formula  symmetry  theory  mass per unit volume [g cm⁻³]  energy above the convex hull of competing phases [meV atom⁻¹]  atomisation energy per atom [eV per atom]  observed
alacranite (As8S9)  P2/c  r2SCAN+rVV10  3.45  5  3.23  density = 3.43 g/cm³ (alacranite, directly measured)